* a Si vacancy near the interface of SiO2 on 4H-SiC(11-20), 3.8 Å into the 4H-SiC from interface 2, at a site bonded to 4 C: TASK (remark: one site in one model; one charge is only metastable; the same calculation in HSE06 missed its lab check) Et − Ev (-3/-4), 4H-SiC 3.05 eV
* interstitial hydrogen close to the interface of Al2O3 with the (0001) face of 4H-SiC, 2.5 Å into the 4H-SiC from interface 1, the Si face, (0001), of 4H-SiC against Al2O3, bonded to 1 C + 1 Si at charge +1, bonded to 3 Si at charge -1: TASK (remark: one site in one model; a metastable level in HSE06; the same calculation in HSE06 missed its lab check) Et − Ev (0/-1), 4H-SiC 0.82 eV